DFT results

| Formula | System | Theory | Remark | Transition level above valence band of β-Ga2O3 (+2/0) [eV] |
|---|---|---|---|---|
| O vacancy with 2 N in place of 2 O beside it near the interface of amorphous Al2O3 on β-Ga2O3(-201) | at a depth of 1.1 Å in amorphous Al<sub>2</sub>O<sub>3</sub> from interface 1 | r2SCAN | one site in one model; involves a charge at which two N have bonded as N2 or its anion; the defect moves or rebonds away from this site; includes a wider rearrangement of the stack; the same calculation in HSE06 missed its lab check | 2.33 |